Rh (Fm-3m, no. 225), free-standing 0.81 nm diameter [110] nanowire, 10 atoms per repeat by r2SCAN (remark: magnetic here, unlike the bulk, perhaps spuriously) => mean bond-length relaxation (d_relaxed − d_ideal)/d_ideal from the ideal cut -1.5 %, largest center-to-center distance between atoms across the nanowire 6.8 angstrom
Os (P63/mmc), free-standing 0.44 nm diameter [2-1-10] nanowire, 3 atoms per repeat by r2SCAN (remark: magnetic here, unlike the bulk, perhaps spuriously) => mean bond-length relaxation (d_relaxed − d_ideal)/d_ideal from the ideal cut -5.7 %, largest center-to-center distance between atoms across the nanowire 2.4 angstrom
MoSi2 (I4/mmm), free-standing 0.8 nm diameter [100] nanowire, 12 atoms per repeat, as Mo4Si8 by r2SCAN => mean bond-length relaxation (d_relaxed − d_ideal)/d_ideal from the ideal cut -2.2 %, largest center-to-center distance between atoms across the nanowire 6.7 angstrom
IrAl intermetallic (Pm-3m, no. 221), free-standing 1.56 nm diameter [111] nanowire, 74 atoms per repeat, as Al37Ir37 by r2SCAN => mean bond-length relaxation (d_relaxed − d_ideal)/d_ideal from the ideal cut -0.7 %, largest center-to-center distance between atoms across the nanowire 14.4 angstrom
Cu (Fm-3m, no. 225), free-standing 0.63 nm diameter [110] nanowire, 7 atoms per repeat by r2SCAN => mean bond-length relaxation (d_relaxed − d_ideal)/d_ideal from the ideal cut -1.9 %, largest center-to-center distance between atoms across the nanowire 4.9 angstrom
Pt (Fm-3m, no. 225), free-standing 1.95 nm diameter [110] nanowire, 55 atoms per repeat by PBEsol => mean bond-length relaxation (d_relaxed − d_ideal)/d_ideal from the ideal cut -0.6 %, largest center-to-center distance between atoms across the nanowire 18.8 angstrom
RuAl (Pm-3m), free-standing 1.52 nm diameter [110] nanowire, 58 atoms per repeat, as Al29Ru29 by r2SCAN (remark: magnetic here, unlike the bulk, perhaps spuriously) => mean bond-length relaxation (d_relaxed − d_ideal)/d_ideal from the ideal cut -1.0 %, largest center-to-center distance between atoms across the nanowire 14.2 angstrom
niobium phosphide (NbP) (I41md, no. 109), free-standing 0.78 nm diameter [100] nanowire, 10 atoms per repeat, as Nb5P5 by r2SCAN => mean bond-length relaxation (d_relaxed − d_ideal)/d_ideal from the ideal cut -0.5 %, largest center-to-center distance between atoms across the nanowire 7.3 angstrom
iridium silicide (IrSi) (Pnma, no. 62), free-standing 0.95 nm diameter [100] nanowire, 28 atoms per repeat, as Ir14Si14 by r2SCAN => mean bond-length relaxation (d_relaxed − d_ideal)/d_ideal from the ideal cut -1.5 %, largest center-to-center distance between atoms across the nanowire 8.8 angstrom
CoAl intermetallic (Pm-3m, no. 221), free-standing 0.46 nm diameter [110] nanowire, 6 atoms per repeat, as Al3Co3 by PBEsol (remark: partly reconstructed from the ideal cut) => mean bond-length relaxation (d_relaxed − d_ideal)/d_ideal from the ideal cut 2.3 %, largest center-to-center distance between atoms across the nanowire 3.4 angstrom
tungsten silicide (WSi2) (I4/mmm, no. 139), free-standing 1.26 nm diameter [110] nanowire, 42 atoms per repeat, as W14Si28 by r2SCAN (remark: magnetic here, unlike the bulk, perhaps spuriously) => mean bond-length relaxation (d_relaxed − d_ideal)/d_ideal from the ideal cut -0.7 %, largest center-to-center distance between atoms across the nanowire 12.3 angstrom
nickel silicide (NiSi) (Pnma, no. 62), free-standing 1.19 nm diameter [100] nanowire, 48 atoms per repeat, as Ni24Si24 by r2SCAN => mean bond-length relaxation (d_relaxed − d_ideal)/d_ideal from the ideal cut -1.1 %, largest center-to-center distance between atoms across the nanowire 10.9 angstrom
Ru (P63/mmc, no. 194), free-standing 0.62 nm diameter [2-1-10] nanowire, 6 atoms per repeat by r2SCAN (remark: magnetic here, unlike the bulk, perhaps spuriously) => mean bond-length relaxation (d_relaxed − d_ideal)/d_ideal from the ideal cut -3.4 %, largest center-to-center distance between atoms across the nanowire 4.6 angstrom
titanium silicide (TiSi2) (Fddd, no. 70), free-standing 0.79 nm diameter [001] nanowire, with a the shortest axis and c the longest, 30 atoms per repeat, as Ti10Si20 by r2SCAN (remark: partly reconstructed from the ideal cut) => mean bond-length relaxation (d_relaxed − d_ideal)/d_ideal from the ideal cut -1.9 %, largest center-to-center distance between atoms across the nanowire 7.1 angstrom
nickel silicide (NiSi2) (Fm-3m, no. 225), free-standing 0.81 nm diameter [110] nanowire, 15 atoms per repeat, as Ni5Si10 by r2SCAN (remark: magnetic here, unlike the bulk, perhaps spuriously) => mean bond-length relaxation (d_relaxed − d_ideal)/d_ideal from the ideal cut -1.9 %, largest center-to-center distance between atoms across the nanowire 6.7 angstrom
niobium silicide (NbSi2) (P6222, no. 180), free-standing 0.45 nm diameter [10-10] nanowire, 9 atoms per repeat, as Nb3Si6 by r2SCAN (remark: partly reconstructed from the ideal cut) => mean bond-length relaxation (d_relaxed − d_ideal)/d_ideal from the ideal cut 1.8 %, largest center-to-center distance between atoms across the nanowire 3.3 angstrom
tungsten carbide (WC) (P-6m2, no. 187), free-standing 1.54 nm diameter [2-1-10] nanowire, 52 atoms per repeat, as W26C26 by r2SCAN (remark: magnetic here, unlike the bulk, perhaps spuriously) => mean bond-length relaxation (d_relaxed − d_ideal)/d_ideal from the ideal cut -1.6 %, largest center-to-center distance between atoms across the nanowire 13.9 angstrom
PtAl intermetallic (P213, no. 198), free-standing 0.87 nm diameter [100] nanowire, 20 atoms per repeat, as Al10Pt10 by r2SCAN => mean bond-length relaxation (d_relaxed − d_ideal)/d_ideal from the ideal cut -1.7 %, largest center-to-center distance between atoms across the nanowire 7.2 angstrom
Al (Fm-3m, no. 225), free-standing 1.58 nm diameter [111] nanowire, 85 atoms per repeat by r2SCAN => mean bond-length relaxation (d_relaxed − d_ideal)/d_ideal from the ideal cut -0.7 %, largest center-to-center distance between atoms across the nanowire 14.7 angstrom
molybdenum nitride (Mo2N) (I41/amd, no. 141), free-standing 0.55 nm diameter [110] nanowire, 12 atoms per repeat, as Mo8N4 by r2SCAN (remark: partly reconstructed from the ideal cut; magnetic here, unlike the bulk, perhaps spuriously) => mean bond-length relaxation (d_relaxed − d_ideal)/d_ideal from the ideal cut -1.5 %, largest center-to-center distance between atoms across the nanowire 4.8 angstrom
cobalt silicide (CoSi2) (Fm-3m, no. 225), free-standing 1.01 nm diameter [110] nanowire, 24 atoms per repeat, as Co8Si16 by r2SCAN (remark: magnetic here, unlike the bulk, perhaps spuriously) => mean bond-length relaxation (d_relaxed − d_ideal)/d_ideal from the ideal cut -1.4 %, largest center-to-center distance between atoms across the nanowire 9.2 angstrom
Al3Sc intermetallic (Pm-3m, no. 221), free-standing 0.78 nm diameter [110] nanowire, 16 atoms per repeat, as Al12Sc4 by r2SCAN (remark: magnetic here, unlike the bulk, perhaps spuriously) => mean bond-length relaxation (d_relaxed − d_ideal)/d_ideal from the ideal cut -0.8 %, largest center-to-center distance between atoms across the nanowire 6.3 angstrom
tantalum nitride (TaN) (P-6m2, no. 187), free-standing 0.43 nm diameter [2-1-10] nanowire, 4 atoms per repeat, as Ta2N2 by r2SCAN (remark: magnetic here, unlike the bulk, perhaps spuriously) => mean bond-length relaxation (d_relaxed − d_ideal)/d_ideal from the ideal cut -7.9 %, largest center-to-center distance between atoms across the nanowire 2.6 angstrom
Mo (Im-3m, no. 229), free-standing 0.86 nm diameter [111] nanowire, 10 atoms per repeat by r2SCAN (remark: magnetic here, unlike the bulk, perhaps spuriously) => mean bond-length relaxation (d_relaxed − d_ideal)/d_ideal from the ideal cut -2.9 %, largest center-to-center distance between atoms across the nanowire 7.3 angstrom